First-principles data

| Crystal | Symmetry | Case | Theory | Result | observed |
|---|---|---|---|---|---|
| La2Ag3AuSi4 | C222, no. 21 | - | DFT-r2SCAN | crystal density 7.680 g/cc; ⟨dNN⟩ 2.632 angstrom; cell parameter a 6.123 angstrom; unit-cell parameter b 10.55 angstrom; c lattice constant 6.097 angstrom; average distance from Ag to its 4 nearest neighbors 2.615 angstrom | - |
| HfTa2C3 | P-3m1, no. 164 | - | DFT-r2SCAN | crystal density 11.79 g/cc; ⟨dNN⟩ 2.157 angstrom; cell parameter a 3.736 angstrom; c lattice constant 13.43 angstrom; average distance from the Ta site to its 4 nearest neighbors 2.168 angstrom | - |
| MoSeTe | P-3m1, no. 164 | - | rVV10 | crystal density 7.024 g/cc; ⟨dNN⟩ 2.650 angstrom; cell parameter a 3.459 angstrom; c lattice constant 13.80 angstrom; average distance from the Mo site to its 6 nearest neighbors 2.687 angstrom | - |
| PdCu2Al | P4/mmm, no. 123 | - | DFT-r2SCAN | crystal density 8.380 g/cc; ⟨dNN⟩ 2.594 angstrom; cell parameter a 3.668 angstrom; c lattice constant 3.837 angstrom; average distance from the Al site to its 12 nearest neighbors 2.634 angstrom | - |
| zinc blende cadmium selenide | - | +1% uniaxial deformation along [110] | DFT-r2SCAN | crystal density 5.482 g/cc; ⟨dNN⟩ 2.659 angstrom; shortest Cd–X distance (X in the first shell) 2.659 angstrom; maximum distance from Cd to its first-shell neighbors 2.662 angstrom; avg. transverse strain εT -0.366 % | unstrained CdSe (zinc blende, F-43m): density = 5.66 g/cm³ |
| Li2Nb2Se3Te | P3m1 | - | DFT-HSE06 | crystal density 6.177 g/cc; ⟨dNN⟩ 2.640 angstrom; cell parameter a 3.549 angstrom; c lattice constant 13.90 angstrom; average distance from the Te site to its 6 nearest neighbors 2.838 angstrom | - |
| spinel MgIn2O4 | Fd-3m | - | DFT-r2SCAN | crystal density 5.902 g/cc; ⟨dNN⟩ 2.074 angstrom; cell parameter a 8.944 angstrom; average distance from the Mg site to its 4 nearest neighbors 2.031 angstrom | a = 8.81 Å (spinel, inverse spinel) |
| BaSrGa | F-43m, no. 216 | - | DFT-r2SCAN | crystal density 3.869 g/cc; ⟨dNN⟩ 3.450 angstrom; cell parameter a 7.968 angstrom; average distance from the Ga site to its 8 nearest neighbors 3.450 angstrom | - |
| SrZn2SnGe | I4mm, no. 107 | - | DFT-r2SCAN | crystal density 6.046 g/cc; ⟨dNN⟩ 2.793 angstrom; cell parameter a 4.535 angstrom; c lattice constant 10.94 angstrom; average distance from the Sn site to its 5 nearest neighbors 2.709 angstrom | - |
| ZnInGaSe3Te | P1, no. 1 | - | DFT-r2SCAN | crystal density 5.249 g/cc; ⟨dNN⟩ 2.488 angstrom; cell parameter a 5.869 angstrom; unit-cell parameter b 5.874 angstrom; c lattice constant 6.905 angstrom; average distance from the In site to its 4 nearest neighbors 2.658 angstrom | - |
| GaAl3PNAs2 | Cm, no. 8 | - | DFT-r2SCAN | crystal density 3.870 g/cc; ⟨dNN⟩ 2.155 angstrom; cell parameter a 7.480 angstrom; unit-cell parameter b 7.482 angstrom; c lattice constant 5.298 angstrom; conventional unit-cell parameter β 90.15 ° | - |
| ordered Cd0.25Zn0.75S0.75Se0.25 | R3m, no. 160 | - | DFT-r2SCAN | crystal density 4.618 g/cc; ⟨dNN⟩ 2.375 angstrom; cell parameter a 3.932 angstrom; c lattice constant 38.97 angstrom; average distance from the Cd site to its 4 nearest neighbors 2.504 angstrom | - |
| BaZn | Pm-3m, no. 221 | - | DFT-r2SCAN | crystal density 4.977 g/cc; ⟨dNN⟩ 3.528 angstrom; cell parameter a 4.074 angstrom; average distance from the Zn site to its 8 nearest neighbors 3.528 angstrom | a = 4.09 Å (CsCl type) |
| ruthenium aluminide | Pmmn, no. 59 | - | DFT-PBEsol | crystal density 7.753 g/cc; ⟨dNN⟩ 2.591 angstrom; cell parameter a 2.807 angstrom; unit-cell parameter b 3.656 angstrom; c lattice constant 5.345 angstrom; average distance from the Al site to its 12 nearest neighbors 2.691 angstrom | RuAl (CsCl type (B2), Pm-3m): density = 7.87 g/cm³ (theoretical density) |
| Rb4HI3 | Cmmm | - | DFT-r2SCAN | crystal density 3.254 g/cc; ⟨dNN⟩ 3.477 angstrom; cell parameter a 10.17 angstrom; unit-cell parameter b 14.31 angstrom; c lattice constant 5.072 angstrom; average distance from I to its 6 nearest neighbors 3.653 angstrom | - |
| VIrRh2 | P4/mmm, no. 123 | - | DFT-r2SCAN | crystal density 13.75 g/cc; ⟨dNN⟩ 2.666 angstrom; average distance from Ir to its 12 nearest neighbors 2.677 angstrom; average distance from Rh to its 12 nearest neighbors 2.677 angstrom | - |
| Ta5NbTe6 | P-62m | - | DFT-r2SCAN | crystal density 11.38 g/cc; ⟨dNN⟩ 2.804 angstrom; cell parameter a 6.351 angstrom; c lattice constant 7.367 angstrom; average distance from Nb to its 6 nearest neighbors 2.811 angstrom; average distance from Ta to its 6 nearest neighbors 2.805 angstrom | - |
| Sr3Ca3CoCu2Al3 | Cm | - | DFT-r2SCAN | crystal density 2.904 g/cc; ⟨dNN⟩ 2.798 angstrom; cell parameter a 7.380 angstrom; unit-cell parameter b 12.81 angstrom; c lattice constant 8.249 angstrom; conventional unit-cell parameter β 107.6 ° | - |
| Cu4SnPbTe6 | Cm, no. 8 | - | DFT-r2SCAN | crystal density 6.369 g/cc; ⟨dNN⟩ 2.614 angstrom; cell parameter a 7.513 angstrom; unit-cell parameter b 13.14 angstrom; c lattice constant 7.508 angstrom; conventional unit-cell parameter β 108.7 ° | - |
| Sc3In2GaN6 | P2/m | - | DFT-r2SCAN | crystal density 6.191 g/cc; ⟨dNN⟩ 2.232 angstrom; cell parameter a 5.569 angstrom; unit-cell parameter b 3.183 angstrom; c lattice constant 7.841 angstrom; conventional unit-cell parameter β 90.59 ° | - |
| In4AlGaN6 | Pm, no. 6 | - | DFT-HSE06 | crystal density 6.416 g/cc; ⟨dNN⟩ 2.014 angstrom; cell parameter a 5.891 angstrom; unit-cell parameter b 3.382 angstrom; c lattice constant 8.315 angstrom; conventional unit-cell parameter β 90.26 ° | - |
| Cd5HgS6 | P1, no. 1 | - | rVV10 | crystal density 5.745 g/cc; ⟨dNN⟩ 2.519 angstrom; cell parameter a 4.071 angstrom; unit-cell parameter b 7.032 angstrom; c lattice constant 10.35 angstrom; average distance from Hg to its 2 nearest neighbors 2.459 angstrom | - |
| Ni2CuIn | P4/mmm, no. 123 | - | DFT-r2SCAN | crystal density 9.478 g/cc; ⟨dNN⟩ 2.606 angstrom; cell parameter a 3.825 angstrom; c lattice constant 3.541 angstrom; average distance from the Ni site to its 12 nearest neighbors 2.639 angstrom | - |
| Ca3YLu2Ni6 | Cmmm, no. 65 | - | DFT-r2SCAN | crystal density 6.650 g/cc; ⟨dNN⟩ 2.823 angstrom; cell parameter a 4.739 angstrom; unit-cell parameter b 14.24 angstrom; c lattice constant 6.743 angstrom; average distance from the Ni site to its 14 nearest neighbors 3.106 angstrom | - |